DFT results

gallium zinc oxide (amorphous, 5 Ga per 1 Zn), O atom (bonded to 3 Ga; 3.94 Å from the defect) at interstitial H (charge +1; as a hydroxyl; nearest metals Zn at 2.4 Å, Ga at 2.6 Å, Ga at 2.6 Å, Zn at 2.8 Å and Zn at 2.8 Å)
functional: LAK on r2SCAN geometries
remark: such values missed their lab check; a learned potential made the glass
quadrupole coupling C_Q of ¹⁷O: 5.81 MHz

iridium in Fm-3m, vacancy-mediated migration of molybdenum, replacing iridium, with an iridium-site vacancy as its partner
functional: RPBE on r2SCAN geometries
remark: the same calculation in r2SCAN missed its lab check on differences between solutes; a lower, disordered structure isn't counted
activation energy of diffusion with equilibrium vacancies: 4.24 eV
activation energy of diffusion at a fixed vacancy concentration: 2.76 eV

a bilayer of α-In2Se3 (fourfold side up) on α-In2Se3 (fourfold side down) sliding from AbBcA BaCcB to AbBcA CbAaC stacking, at -1% biaxial strain, sites lettered from the bottom, anions in capitals
functional: r2SCAN+rVV10
remark: not checked against measurements; a layer's own planes slip at some shifts, so it may keep its form only by symmetry
energy of a shear domain wall (Frenkel-Kontorova model): 0.685 eV/nm
energy of a tensile domain wall (Frenkel-Kontorova model): 1.272 eV/nm
width of a tensile domain wall (Frenkel-Kontorova model): 6.70 nm

gas-phase reaction Zr(NMe2)3(OH) → Zr(NMe2)2(OH) + NMe2
functional: a collision-limit estimate on ωB97M-V//PBE0-D3(BJ)
remark: not checked against measurements
log10 of an upper bound on the high-pressure rate constant in s⁻¹ (200 °C): -21.5
log10 of an upper bound on the high-pressure rate constant in s⁻¹ (300 °C): -14.4
log10 of an upper bound on the high-pressure rate constant in s⁻¹ (400 °C): -9.5